Calculated properties

According to ωB97M-V//ωB97X-D3(BJ), gaseous W(PH3) (name: (phosphine)tungsten) (remark: a ground state's spin is unsure; the neutral has a lower form) has a ground state multiplicity M of 5.
According to HSE06 hybrid DFT, V_O + 2H defect complex in low-density amorphous InGaZnO4 (4.75 g cm⁻³) (remark: a learned potential made the glass; not checked against measurements; a larger cell would probably lower r2SCAN's barrier at some sites) has a site-to-site spread (1σ) in the lowest elementary-step reaction barrier from two metal-coordinated H to H2 at charge 0 of 0.30 eV and a between-site standard deviation of the minimum single-jump migration energy Em for going from two H on metal atoms to one on metal and one in an OH group at charge 0 of 0.43 eV.
At the transition-state theory on ωB97M-V//r2SCAN+rVV10 level, the reaction H* + H* → H2(g) (recombinative desorption) at neighbouring atoms of two dimers in one row (Si-H and Si-H) on hydrogen-terminated Si(001)-2×1 surface with one carbon atom just beneath the reaction site (periodic surface cell, 2.36 nm²) (remark: r2SCAN+rVV10 missed its lab check on barriers) shows a log10 of the rate constant in s⁻¹ at 400 °C of -10.4, a log10 of the rate constant in s⁻¹ at 600 °C of -4.9, a log10 of the rate constant in s⁻¹ at 800 °C of -1.4 and a log10 of the rate constant in s⁻¹ at 1000 °C of 1.0.
At the PBEsol on rescaled r2SCAN geometries level, a free-standing (001) nanofilm (thickness 0.6 nm) of platinum silicide (Pnma) ([010] transport at 300 K, 8 atomic layers, two Si-terminated surfaces with an as-cut outer Si–Pt interlayer distance of 0.66 Å) (remark: not checked against measurements) shows a Sharvin conductance per unit width of 6.90 G₀/nm, a conductance per unit cross-section in the ballistic limit of 0.902 ×10¹⁵ S/m², a bulk-normalized ballistic conductance per area of 2.08 and a conductivity relative to bulk at the same constant relaxation time of 1.81.
According to r2SCAN + SOC + Boltzmann transport with a constant mean free path, Sn4RhLi (I4/mcm) (crystal structure from r2SCAN) (remark: the same calculation in r2SCAN missed its lab check; may not be converged; so anisotropic that a polycrystal's value can lie far from the mean) has a 295 K Hall concentration (unsigned, from the mean Hall coefficient) of 5.02 ×10²² cm⁻³ and a Hall mobility per nm of mean free path at 295 K of 0.355 cm² V⁻¹ s⁻¹.
According to r2SCAN meta-GGA, Mg on Hf's site in monoclinic HfO2 (P21/c) (remark: this charge state isn't settled) has a nearest-neighbour Mg–O distance, charge state +1 of 2.04 Å and an off-center displacement of Mg (charge state +1) of 0.42 Å.
At the PBE0-D3(BJ)//ωB97X-D3(BJ) level, the gas-phase dissociative ionization e⁻ + HfOI → HfO + I⁺ + 2 e⁻ (remark: not checked against measurements; includes a large, rough spin-orbit shift) shows a thermochemical reaction threshold ΔE(0 K) of 13.35 eV.
At the RPBE//rev-vdW-DF2 level, CH2CHCH2* → CH2CHCH* + H* on Ni/Si-terminated NiSi(111) (remark: the barrier may be too low, as DFT didn't follow the whole path) shows an Ea from the adsorbed reactant of 1.39 eV.
At the HSE06-D3(BJ)//r2SCAN+rVV10 level, the reaction Zr(CH3CN)* + 4 F* → Zr vacancy + ZrF4(CH3CN)(g) at a top Zr atom (originally bonded to 6 F) on (100) surface of β-ZrF4 (1.54 nm^2 surface supercell) (remark: not checked against measurements) shows a desorption energy of the etching product of 3.83 eV.
According to r2SCAN+rVV10//rev-vdW-DF2, CH3CCHCCH2* → CH3CCHCCH* + H* on Al/Co-terminated CoAl(110) (remark: not checked against measurements; the slab's lower magnetic state isn't used) has a reaction energy with each species adsorbed separately of -0.86 eV.
At the HSE06 on r2SCAN+rVV10 geometries level, the (100) 180° domain wall in tetragonal PbTi0.750Zr0.250O3 (1 random config., N_sites = 180) (remark: not checked against measurements; may not be converged with the cell's length) shows a mean DW migration barrier, planar wall, per step of 73 mJ/m².
At the r2SCAN meta-GGA level, an O atom (bonded to 4 Zn; 3.05 Å from the defect) at an O vacancy holding one H (charge +1; as H on metal; the missing O was bonded to 1 Ga and 2 Zn; nearest metals Zn at 1.9 Å, Ga at 1.9 Å, Zn at 2.3 Å, Zn at 3.5 Å and In at 3.6 Å) in amorphous In-Ga-Zn oxide (In:Ga:Zn = 1:1:4) (remark: not checked against measurements; a learned potential made the glass; without the cell's charged background, about 0.2 eV higher per unit of positive charge; with the core hole its sign may differ) shows an initial-state O 1s core-level binding energy shift relative to the O average in the defect-free film of 0.25 eV and an initial-state O 1s core-level binding energy shift relative to the same atom in the defect-free structure of 0.24 eV.
At the transition-state theory on ωB97M-V//r2SCAN+rVV10 level, the reaction O-[C4H12NSi]* + Hf(NEtMe)4 → O-Hf(NEtMe)3* + [C4H12NSi]NEtMe (Hf(NEtMe)4 = tetrakis(ethylmethylamido)hafnium) at a full inhibitor layer of bis(dimethylamino)dimethylsilane (bound by SiMe2(NMe2)2 + H* → SiC4H12N* + C2H7N; 2.1 per nm²) on a-SiO2 slab with 4.1 surface OH per nm² (surface cell area 1.45 nm², p = 10 Pa) (remark: not checked against measurements; an unconfirmed saddle; one patch of a glass that a learned potential made; the slab has a lower form; with estimated vibrations) shows a log k (base 10, k in s⁻¹) for the surface reaction from the adsorbed state at 250 °C of -12.4.
According to HSE06 hybrid DFT, Ge on Ga's site next to a vacancy of Ga in wurtzite GaN (P63mc) (charge -1, spin 1/2, about Cs symmetry, nucleus: N with 4 Ga at 1.94 to 1.98 Å, 2.97 Å from the atom with the most spin, mean of 2 alike) has an isotropic ¹⁴N hfcc of 4.78 MHz, a dipolar hyperfine coupling T of ¹⁴N (A∥ = A_iso + 2T) of 2.07 MHz, an e²Qq/h (¹⁴N) of -0.07 MHz, a net spin within the atom's Voronoi cell of 0.035 electrons, a net s-electron spin within the atom's projector augmented-wave sphere of 0.002 electrons and an integrated p spin density inside the atomic PAW sphere of 0.026 electrons.
According to a collision-limit estimate on PBE0-D3(BJ), the gas-phase reaction Ag(hfac)(N2) → Ag(hfac) + N2 (hfac: hexafluoroacetylacetonato) (remark: not checked against measurements) has a log10 of the upper-bound first-order rate constant (s⁻¹) in the high-pressure limit at 200 °C of 12.0 and a log10 of the upper-bound first-order rate constant (s⁻¹) in the high-pressure limit at 300 °C of 12.8.
According to DFT-LDA, monoclinic (P21/c) ZrO2 with La on 12.5% of the cation sites and compensating vacancies on 3.12% of the O sites, with the dopants clustered on neighbouring sites (stress-free, Zr28La4O62 cell) (remark: not checked against measurements; a more distorted form of the stress-free monoclinic phase is lower) has a min(apc, bpc, cpc) of 5.153 Å, an intermediate-length cell edge in the pseudocubic setting of 5.205 Å and a length of the longest pseudocubic cell edge of 5.318 Å.
According to rev-vdW-DF2, SiH2Cl2 adsorbed on bare Al(111) (coverage 0.91 per nm², reacted: split into SiH2Cl (on Al) and Cl (on Al), 1 Si-Cl bond opened) (remark: the same calculation in r2SCAN+rVV10 missed its lab check; other products may be lower) has a ΔE_ads, reactive, from the gas phase (exothermic < 0) of -1.00 eV.
According to harmonic transition-state theory on RPBE//rev-vdW-DF2, scission of surface-bound CHCHCHC into surface-bound CHCHC and CH on Pt(111) has a log10 of the forward rate constant in s⁻¹ at 200 °C of -1.6, a log10 of the forward rate constant in s⁻¹ at 300 °C of 0.9, a log10 of the forward rate constant in s⁻¹ at 400 °C of 2.7 and a log10 of the site-normalized backward rate constant in s⁻¹ at unit coverages, 300 °C of 1.1.
At the transition-state theory on HSE06-D3(BJ)//r2SCAN+rVV10 level, the reaction [C2H3O2]* + MoO2Cl2 → Cl* + [C2H3O2]MoO2Cl* at a full inhibitor layer of acetic acid (bound by AcOH + OH* → C2H3O2* + H2O; 5.4 per nm²), less one molecule per cell, on a-Al2O3 slab with 7.2 surface OH per nm² (surface cell area 1.11 nm², p = 10 Pa) (remark: not checked against measurements; one patch of a glass that a learned potential made; the reference layer relaxed to a lower form; the slab has a lower form; with estimated vibrations) shows a log k (base 10, k in s⁻¹) for the surface reaction from the adsorbed state at 400 °C of 1.9.
According to harmonic transition-state theory on optB88-vdW//rev-vdW-DF2, scission of surface-bound Zn(C2H5)Cl into surface-bound ZnCl and C2H5 on Mo(110) (remark: the same calculation in rev-vdW-DF2 missed its lab check on barriers; only an estimate, as no saddle converged; a reactant or product has no intact minimum) has a log10 of the site-normalized backward rate constant in s⁻¹ at unit coverages, 300 °C of -7.2.
At the HSE06 hybrid DFT level, an O vacancy with added H near the interface of SiO2 on 4H-SiC(11-20) (0.6 Å into the amorphous SiO2 from interface 1) (remark: one site in one model; the passivant doesn't stay bonded at the defect) shows a net spin magnetic moment in charge state +3 of 0.00 Bohr magnetons, a nearest-neighbor distance of the H atom, to O, charge state +3 of 0.988 Å and a net atomic charge on the H atom from IAO population analysis, charge state +3 of 0.43 e.
At the ωB97X-D3(BJ) level, the transition state of the gas-phase reaction Si(CH3)2(N(CH3)2)2 + Si(OH)2(OSiH3)2 → Si(CH3)2(N(CH3)2)(OSi(OH)(OSiH3)2) + HN(CH3)2 (singlet path; second reactant: a molecular model of a geminal silanol; surface modeled: silica) shows a forming H–N bond length of 1.04 Å and a Mayer bond order (MBO) of the H–N bond being formed of 0.86.
According to HSE06 ΔSCF on r2SCAN+rVV10 geometries, an Al atom (bonded to H and 2 C, and to O of the surface) of intact adsorbed AlHMe2 on OH- and H-passivated Si(100)-2×1 (one of each per dimer, OH lining one side of the row and H the other) (surface coverage 0.85 nm⁻²) (remark: its lab check passed, but had no case like this; its calibration, in a metal, may not carry over) has a binding energy Eb of the aluminum 2p3/2 level with respect to the vacuum level of the surface without adsorbates (calibrated to one measured line) of 77.06 eV.
At the optB88-vdW//rev-vdW-DF2 level, the reaction SiIN(CH3)2* → N(CH3)2* + SiI* on Si/Ti-terminated C54-TiSi2(131) (axes a < b < c) (remark: not checked against measurements; a bond is so stretched that an adsorbate may be little more than its pieces; the surface itself rearranges) shows a reaction energy with each species adsorbed separately of 0.80 eV.